DFT results

We ran r²SCAN on HSE06 geometries on a manganese dopant on a silicon site in 4H-SiC (4H polytype, charge 0, spin 3/2, on the hexagonal site of Si, about C3v symmetry, nucleus: C with 3 Si at 1.87 to 1.89 Å and 1 Mn at 1.97 Å, 1.97 Å from the atom with the most spin, mean of 3 alike) (remark: may be spin-contaminated; in a test radical the isotropic part was over 25% off the all-electron value) and found that its isotropic HFCC for ¹³C is -15.9 MHz and its ¹³C anisotropic hyperfine parameter b (A∥ = a + 2b) is -2.93 MHz.